First-principles data

An O atom (bonded to 2 In, 1 Ga and 1 Zn; 2.95 Å from the defect) at an O vacancy (charge 0; the missing O was bonded to 2 In and 2 Ga; nearest metals In at 1.6 Å, Ga at 2.0 Å, Ga at 2.4 Å, In at 2.6 Å and Zn at 2.9 Å) in glassy InGaZnO₄ was studied in r²SCAN (remark: such values missed their lab check; a learned potential made the glass), where its oxygen-17 quadrupolar coupling C_Q equals 1.89 MHz and its asymmetry parameter η of the electric field gradient tensor equals 0.56.